r²SCAN gives Tb3MnB7 (Cmcm) a net magnetic moment excluding 4f moments of 0.00 μB per formula unit.

r2SCAN+U gives Ho2Cu(SO4)2(TeO3)2 (P-1) a net magnetic moment excluding 4f moments of 0.00 μB per formula unit.

r2SCAN+U gives Ba2NdUO6 (C2/m) a net magnetic moment excluding 4f moments of 0.00 μB per formula unit.

r²SCAN gives Dy6Mn23 (Fm-3m) a net magnetic moment excluding 4f moments of 34.89 μB per formula unit, a μ₀M (excl. 4f moments) of 0.79 T and a Fermi-level spin polarization in percent (4f moments excluded) of 82.

r2SCAN+U gives Er2Cu2O5 (Pna2_1) a net magnetic moment excluding 4f moments of 0.00 μB per formula unit.

r²SCAN gives NdMnPO (P4/nmm) a net magnetic moment excluding 4f moments of 0.00 μB per formula unit.

r²SCAN predicts that double perovskite Sr2HoRuO6 has a net magnetic moment excluding 4f moments of 0.00 μB per formula unit.

r²SCAN predicts that HoTiGe (P4/nmm) has a net magnetic moment excluding 4f moments of 0.49 μB per formula unit, a μ₀M (excl. 4f moments) of 0.092 T and a Fermi-level spin polarization in percent (4f moments excluded) of -32.

r2SCAN+rVV10 gives Er4I5 (C2/m) a net magnetic moment excluding 4f moments of 0.00 μB per formula unit.

r²SCAN gives Tb2Ni3B6 (Cmmm) a net magnetic moment excluding 4f moments of 0.57 μB per formula unit, a μ₀M (excl. 4f moments) of 0.057 T and a Fermi-level spin polarization in percent (4f moments excluded) of 18.

r²SCAN gives Li2PrNpO2Se2 (P4mm) a net magnetic moment excluding 4f moments of 0.00 μB per formula unit.

r²SCAN predicts that Nd2B5 (C2/c) has a net magnetic moment excluding 4f moments of 0.20 μB per formula unit, a μ₀M (excl. 4f moments) of 0.025 T and a Fermi-level spin polarization in percent (4f moments excluded) of 22.

r2SCAN+U predicts that huntite-type SmFe3(BO3)4 has a net magnetic moment excluding 4f moments of 0.00 μB per formula unit.

r2SCAN+rVV10 gives NdTbBr5 (P2_1/m) a net magnetic moment excluding 4f moments of 0.00 μB per formula unit.

r2SCAN+U gives Er2CuGe4O12 (P-1) a net magnetic moment excluding 4f moments of 1 μB per formula unit and a μ₀M (excl. 4f moments) of 0.047 T.

r²SCAN gives Ba4SmRu3O12 (Cm) a net magnetic moment excluding 4f moments of 0.00 μB per formula unit.